First-principles data

Ta(CH₃)₂Cl on N-terminated ε-TaN(10-11) was studied in rev-vdW-DF2, where its minimum bond length from adsorbed-species tantalum to surface nitrogen equals 2.08 angstrom, its minimum Ta(ads)-Ta(surf) bond distance equals 2.88 angstrom, its minimum bond length from adsorbed-species carbon to surface tantalum equals 2.36 angstrom, its minimum bond length from adsorbed-species hydrogen to surface tantalum equals 2.10 angstrom, its Ta–C bond length in the adsorbate equals 2.30 angstrom and its C–H bond length in the adsorbate equals 1.14 angstrom.